Computed values

Calculations on Sc2AgC (space group R-3m, No. 166) with mBEEF yield an atomic volume of 17.4 Å3/atom.
With HSE06, we obtain for In4PbS3 (space group I4/mmm, No. 139) a min. optical phonon freq. at Γ (imag. as negative) of -49.97 1/cm.
Calculations on Sc2ZrTiCu8 (space group I4/mmm, No. 139) with PET-OMat-S (machine-learned potential) yield a min. optical phonon freq. at Γ (imag. as negative) of 44.81 1/cm.
Calculations on Mg2RuCd (space group Imm2, No. 44) (constrained to the Mg2RuIn lattice) with r²SCAN yield an electron-phonon coupling strength λ of 0.407 and an electron mean free path at 300 K of 6.296 nm.
With PBEsol, we obtain for NiCu (space group C2/m, No. 12) a calculated band gap Eg of 0.00 eV.
With LDA, we obtain for La4SeS3Cl4 (space group Pm, No. 6) (remark: doubtful: it includes the strain energy of another functional's geometry) a mixing enthalpy with respect to Pnma LaSeCl and Pnma LaSCl of 2.997 meV atom⁻¹.
Calculations on LuAu4 (space group I4/mmm) with HSE06 yield an enthalpy of formation of -0.48 eV/atom.
Calculations on wurtzite MgSe (space group P63mc) with PBEsol+D3(BJ) yield an atomic volume of 25.3 Å3/atom.